First-principles data

At the DFT-r2SCAN level, AgAlB$_{4}$ (Immm, no. 71) shows an E$_{f}$ of 0.32 eV/atom.
According to DFT-HSE06, LiFeI4 (I-4) (remark: not the ground state) has an E$_{f}$ of -0.84 eV/atom.
At the DFT-PBEsol level, TiMoSi3C5 (P3m1) shows an E$_{f}$ of 0.05 eV/atom.
At the SevenNet-l3i5 (machine-learned potential) level, GaGeSb (P-3m1) shows an E$_{f}$ of -0.06 eV/atom.
According to RPA@r²SCAN, B4N2AsP (Pm) has an E$_{f}$ of -0.18 eV/atom.
At the DFT (LDA) level, Sn$_{5}$Ge$_{4}$Si$_{3}$ (P3m1, no. 156) shows an E$_{f}$ of 0.13 eV/atom.
According to DFT-PBEsol, Rb$_{2}$PtO$_{2}$ (Immm, no. 71) has an E$_{f}$ of -1.03 eV/atom.
According to DFT-r2SCAN, Mg$_{4}$Sc$_{4}$ZnCu (Cmmm, no. 65) has an E$_{f}$ of -0.16 eV/atom.
According to DFT-PBEsol, YScCuAg (P4mm, no. 99) has an E$_{f}$ of -0.28 eV/atom.
At the DFT-PBEsol level, La$_{2}$Rh$_{3}$Al (R$\bar{3}$m, no. 166) shows an E$_{f}$ of -0.82 eV/atom.
At the DFT-r2SCAN level, MgTiAgIn (P4mm) shows an E$_{f}$ of -0.11 eV/atom.
At the WC level, KCdPO$_{4}$ (I$\bar{4}$, no. 82) shows an E$_{f}$ of -1.99 eV/atom.
According to PET-OMAD-S (machine-learned potential), ordered IrAsSe$_{0.75}$S$_{0.25}$ (R3, no. 146) has an E$_{f}$ of -0.55 eV/atom.
According to RPA@r²SCAN, MgTiIrZn (F$\bar{4}$3m, no. 216) has an E$_{f}$ of -0.44 eV/atom.
According to DFT-PBEsol, SrCaAuGa (R3m) has an E$_{f}$ of -0.53 eV/atom.
At the DFT-HSE06 level, TiMo$_{2}$Ru (Immm, no. 71) shows an E$_{f}$ of -0.28 eV/atom.
In the lab, Al2S3 (P61) shows a formation enthalpy of -172.9 kcal/mol (298 K, combustion microbomb calorimetry). At the DFT-PBEsol level, Al$_{2}$S$_{3}$ (Cc, no. 9) shows an E$_{f}$ of -1.06 eV/atom.
Experimentally, Ga2O3 (C2/m) has a formation enthalpy of -1089 kJ/mol (298.15 K). At the SevenNet-l3i5 (machine-learned potential) level, Ga2O3 (Pbcn) shows an E$_{f}$ of -1.76 eV/atom.
At the AM05 level, CoNi$_{3}$Ag$_{2}$ (P2/m, no. 10) (remark: doubtful: it includes the strain energy of another functional's geometry) shows an E$_{f}$ of 0.26 eV/atom.
At the DFT-PBEsol level, Ba$_{2}$N$_{2}$H (C2/c, no. 15) shows an E$_{f}$ of -0.66 eV/atom.
At the r²SCAN+SOC level, Rb$_{2}$PoCl$_{6}$ (Fm$\bar{3}$m, no. 225) shows an E$_{f}$ of -1.51 eV/atom.
At the DFT (LDA) level, CdHg$_{2}$Cu$_{2}$Te$_{5}$ (R3m, no. 160) (remark: doubtful: it includes the strain energy of another functional's geometry) shows an E$_{f}$ of -0.05 eV/atom.
According to DFT-r2SCAN, Ba$_{2}$GeTe$_{4}$ (P2$_{1}$/m, no. 11) has an E$_{f}$ of -1.24 eV/atom.
At the RPA@r²SCAN level, NaGeAs (P3m1, no. 156) shows an E$_{f}$ of -0.33 eV/atom.
According to DFT (LDA), ordered Hg$_{0.25}$Mg$_{0.75}$Se$_{0.25}$Te$_{0.75}$ (Amm2, no. 38) (remark: doubtful: it includes the strain energy of another functional's geometry) has an E$_{f}$ of -0.74 eV/atom.
According to OFR2, PdZn3N (Pm-3m) has an E$_{f}$ of 0.12 eV/atom.
According to rSCAN, TiRu4Zn2Ge (P4/mmm) has an E$_{f}$ of -0.32 eV/atom.
At the MACE-MPA-0 (machine-learned potential) level, MgZnGa (I4mm) shows an E$_{f}$ of -0.06 eV/atom.
At the DFT-HSE06 level, Zr$_{2}$Zn$_{3}$Ge (Pmm2, no. 25) shows an E$_{f}$ of -0.42 eV/atom.
According to revTPSS, In$_{3}$SnPb$_{2}$Sb$_{3}$ (R3, no. 146) (remark: doubtful: it includes the strain energy of another functional's geometry) has an E$_{f}$ of 0.03 eV/atom.
At the DFT-r2SCAN level, In4AuAs5 (Imm2) shows an E$_{f}$ of -0.21 eV/atom.
At the r²SCAN+D3(BJ) level, PtSn$_{2}$Se$_{6}$ (R$\bar{3}$, no. 148) shows an E$_{f}$ of -0.47 eV/atom.